Calculated properties

calcium carbide in I4/mmm, #139 by derived from diffusion Monte Carlo on cohesion (with LDA's fixed nodes) and from the RPA on formation and cohesion (on r2SCAN's orbitals) -> RPA underbinding in the cohesive energy 0.40 eV/atom
WC-type hafnium monosulfide by r²SCAN -> D<sub>calc</sub> 10.21 g/cc, energy relative to competing phases -149 meV per atom, cohesive energy per atom 6.35 eV/atom, DOS at the Fermi level 0.06 per eV per atom
Y<sub>3</sub>In<sub>5</sub>O<sub>12</sub> in Ia-3d, #230 by r²SCAN -> formation energy per atom -2.5 eV/atom
LiLaNi (102) surface in Pnma, #62, NM calculation by r²SCAN -> surface energy σ 0.8 J m⁻²
Ti<sub>3</sub>Si (20-21) surface in P6<sub>3</sub>/mmc, #194 by r²SCAN -> surface energy σ 2.0 J m⁻²
Co2Ni5 in C2/m, double counting: fixed, bands: r2scan, kelvin: 600 by r2SCAN+DMFT at 600 K with a fixed double counting, paramagnetic -> DMFT bandgap E<sub>g</sub> in the PM phase 0.0 eV, largest long-lived local moment along one axis in paramagnetic DMFT 0.94 Bohr magnetons, maximum root-mean-square z component of the instantaneous local moment in DMFT 1.62 Bohr magnetons
Ba<sub>2</sub>MnB<sub>6</sub>O<sub>12</sub> in R-3, #148 by r2SCAN+U -> D<sub>calc</sub> 3.94 g/cc, energy relative to competing phases -2 meV per atom
Ca<sub>4</sub>SbAsO in I4mm, #107 by r2SCAN+rVV10 -> D<sub>calc</sub> 3.69 g/cc, energy relative to competing phases 2 meV per atom, cohesive energy per atom 4.44 eV/atom